The (001) surface of Hf4TiN4 [I4/m] (6.8 Å film) was studied in r2SCAN, where its D(E) averaged from about 0.2 eV below to about 0.2 eV above EF equals 0.385 states/eV per atom.
Within WC, Cu₄As [I4/m] is found to have a D(E) averaged from about 0.2 eV below to about 0.2 eV above EF of 0.299 states/eV per atom.
Within r2SCAN, a slab cut parallel to the (100) plane of ordered W₀.₇₅Mo₀.₂₅C (t_film ≈ 7 Å, surface ∥ parent {11-20}_hex, Nb replacing the outermost Mo) (remark: doubtful) is found to have a D(E) averaged from about 0.2 eV below to about 0.2 eV above EF of 0.422 states/eV per atom.
The (110) surface of Zr2ZnIn [P4/mmm] (8.6 Å film) was studied in r2SCAN+D3(BJ), where its D(E) averaged from about 0.2 eV below to about 0.2 eV above EF equals 0.931 states/eV per atom.
Within PBEsol, a (1 0 0)-oriented surface of MnNi₃ [I4/mmm] (7.0 Å thick) is found to have a D(E) averaged from about 0.2 eV below to about 0.2 eV above EF of 1.385 states/eV per atom, a spin polarization ratio near the Fermi energy of -15.30 % and a highest spin moment of any atom of 3.729 Bohr magnetons.
MnAsS₄ [C2/m] was studied in HSEsol, where its D(E) averaged from about 0.2 eV below to about 0.2 eV above EF equals 0.134 states/eV per atom, its spin polarization ratio near the Fermi energy equals -20.55 % and its highest spin moment of any atom equals 3.151 Bohr magnetons.
Within PBEsol, ordered InP₀.₂₅Sb₀.₇₅ [R3m] is found to have a D(E) averaged from about 0.2 eV below to about 0.2 eV above EF of 0.051 states/eV per atom, an isotropic shear modulus μ (Hill approximation) of 21.58 GPa, an E_VRH of 56.10 GPa, an elastic stiffness constant C11 of 78.42 GPa, an elastic stiffness constant C12 of 32.41 GPa and an elastic stiffness constant C13 of 27.73 GPa.
Within PBEsol, DyAgSb₂ [P4/nmm] is found to have a D(E) averaged from about 0.2 eV below to about 0.2 eV above EF of 1.972 states/eV per atom, a spin polarization ratio near the Fermi energy of -83.64 % and a highest spin moment of any atom of 4.689 Bohr magnetons.
A slab cut parallel to the (010) plane of ReFeP (~8 Å thick, outermost Fe replaced by Ru) was studied in PBEsol, where its D(E) averaged from about 0.2 eV below to about 0.2 eV above EF equals 0.927 states/eV per atom.
Within HSE06, the (110) surface of Zr2FeIn [P4/mmm] (11.1 Å film) is found to have a D(E) averaged from about 0.2 eV below to about 0.2 eV above EF of 0.489 states/eV per atom, a spin polarization ratio near the Fermi energy of 20.58 % and a highest spin moment of any atom of 2.350 Bohr magnetons.
Within r2SCAN, the (001) surface of Au2Ag8In [C2/m] (18.7 Å film) is found to have a D(E) averaged from about 0.2 eV below to about 0.2 eV above EF of 0.264 states/eV per atom.
Within r2SCAN, the (010) surface of LuWO4 [P2/c] (16.4 Å film) is found to have a D(E) averaged from about 0.2 eV below to about 0.2 eV above EF of 0.468 states/eV per atom.
A slab cut parallel to the (010) plane of HfCo₆Zn₅ (~12 Å thick ({110} of the parent cubic lattice), outermost Zn replaced by Li) was studied in r2SCAN (remark: doubtful: the run may have ended in a false, metastable or unconverged electronic or spin state), where its D(E) averaged from about 0.2 eV below to about 0.2 eV above EF equals 0.699 states/eV per atom and its spin polarization ratio near the Fermi energy equals 5.61 %.
Ti₄InSiC₂ [P-6m2] was studied in r2SCAN+SOC, where its D(E) averaged from about 0.2 eV below to about 0.2 eV above EF equals 0.376 states/eV per atom.
Within PBEsol, a (10-10)-oriented surface of Ta₂Mn₃Si [P6₃/mmc] (12.5 Å thick) is found to have a D(E) averaged from about 0.2 eV below to about 0.2 eV above EF of 0.985 states/eV per atom, a spin polarization ratio near the Fermi energy of 35.72 % and a highest spin moment of any atom of 2.979 Bohr magnetons.
A (110) film of PdNiCu4 (about 9 Å thick) was studied in r2SCAN, where its D(E) averaged from about 0.2 eV below to about 0.2 eV above EF equals 0.473 states/eV per atom.
Within r2SCAN, a (11-20)-oriented surface of Ag₅Cu₂ [R-3m] (7.0 Å thick) (remark: doubtful) is found to have a D(E) averaged from about 0.2 eV below to about 0.2 eV above EF of 0.322 states/eV per atom.
A (10-10)-oriented surface of TiPo [P6₃/mmc] (12.9 Å thick) was studied in r2SCAN+SOC, where its D(E) averaged from about 0.2 eV below to about 0.2 eV above EF equals 0.883 states/eV per atom.
A (1 1 0)-oriented surface of WCo₅Al₄ [P4/mmm] (3.9 Å thick) was studied in r2SCAN, where its D(E) averaged from about 0.2 eV below to about 0.2 eV above EF equals 0.437 states/eV per atom, its spin polarization ratio near the Fermi energy equals -0.07 % and its highest spin moment of any atom equals 1.666 Bohr magnetons.
Within LDA, a (0001) film of Mn3Fe (about 12 Å thick ({0001} on the underlying hexagonal axes)) is found to have a D(E) averaged from about 0.2 eV below to about 0.2 eV above EF of 1.104 states/eV per atom.
Nb4Ru5Zn [P4/mmm] was studied in r2SCAN+D3(BJ)-ATM, where its D(E) averaged from about 0.2 eV below to about 0.2 eV above EF equals 0.940 states/eV per atom.
Zr3TiRh4 [P4/mmm] was studied in optB88-vdW, where its D(E) averaged from about 0.2 eV below to about 0.2 eV above EF equals 1.106 states/eV per atom.
Within PBEsol, a (1 0 0)-oriented surface of NaFeP [P4/nmm] (11.3 Å thick) is found to have a D(E) averaged from about 0.2 eV below to about 0.2 eV above EF of 0.567 states/eV per atom, a spin polarization ratio near the Fermi energy of -22.11 % and a highest spin moment of any atom of 1.639 Bohr magnetons.
YNiZn₃ [P2₁/m] was studied in LDA, where its D(E) averaged from about 0.2 eV below to about 0.2 eV above EF equals 0.642 states/eV per atom.
Within PBEsol+SOC, a (1 0 0)-oriented surface of YMn₂B₂ [I4/mmm] (3.4 Å thick) is found to have a D(E) averaged from about 0.2 eV below to about 0.2 eV above EF of 0.977 states/eV per atom, a highest spin moment of any atom of 2.621 Bohr magnetons and a magnitude of the largest atomic orbital magnetic moment of 0.011 Bohr magnetons.
The (001) surface of ZrCo4Ge6 [I-42m] (12.8 Å film) was studied in LDA, where its D(E) averaged from about 0.2 eV below to about 0.2 eV above EF equals 0.472 states/eV per atom.
Within TASK, Mg5Ni [P4/mmm] is found to have a D(E) averaged from about 0.2 eV below to about 0.2 eV above EF of 0.336 states/eV per atom.
Within PBEsol, a (1 1 0)-oriented surface of TiW [Cmme] (5.1 Å thick) is found to have a D(E) averaged from about 0.2 eV below to about 0.2 eV above EF of 1.556 states/eV per atom.
Fe₃Al₅ [P4/mmm] was studied in PBEsol, where its D(E) averaged from about 0.2 eV below to about 0.2 eV above EF equals 0.653 states/eV per atom, its isotropic shear modulus μ (Hill approximation) equals 108.2 GPa, its E_VRH equals 265.5 GPa, its elastic stiffness constant C11 equals 288.4 GPa, its elastic stiffness constant C12 equals 113.5 GPa and its elastic stiffness constant C13 equals 112.3 GPa.
A (1 1 0)-oriented surface of TaCuZn₂ [P4mm] (5.9 Å thick) was studied in HISS+SOC, where its D(E) averaged from about 0.2 eV below to about 0.2 eV above EF equals 0.355 states/eV per atom.
Within rVV10, a nanosheet of HfSeTe [Pm] (2-layer stack) is found to have a D(E) averaged from about 0.2 eV below to about 0.2 eV above EF of 0.138 states/eV per atom.
Within r2SCAN, the (100) surface of BaScSi [P4/nmm] (7.2 Å film) is found to have a D(E) averaged from about 0.2 eV below to about 0.2 eV above EF of 1.177 states/eV per atom.